- W in place of one Si atom in the top plane of the Si-terminated hexagonal MoSi2(10-11) surface: BEEF-vdW on rescaled rev-vdW-DF2 geometries (remark: the same calculation in rev-vdW-DF2 missed its lab check on pure metals) substitution energy E_sub (W on the Si site, elemental solid reference states) 2.29 eV, segregation energy relative to the equivalent site 4.5 Å below the surface (negative if this site is favored) -0.22 eV